HSE06 with spin-orbit coupling run on tetragonal NaInGeSe4 (space group I-4) finished: electron density-of-states effective mass on the n side = 0.30 m_0, computed smallest vertical gap relative to the band gap Eg = 0.01 eV
HSE06 with spin-orbit coupling run on monoclinic Mg2ZnS3 (space group Cc) finished: electron density-of-states effective mass on the n side = 0.26 m_0, computed smallest vertical gap relative to the band gap Eg = 0.00 eV
HSE06 with spin-orbit coupling run on RbCu5S3 (space group Pmma) finished: electron density-of-states effective mass on the n side = 0.95 m_0, computed smallest vertical gap relative to the band gap Eg = 0.04 eV
HSE06 with spin-orbit coupling run on BaSe3 (space group Aea2) finished: electron density-of-states effective mass on the n side = 1.40 m_0, computed smallest vertical gap relative to the band gap Eg = 0.00 eV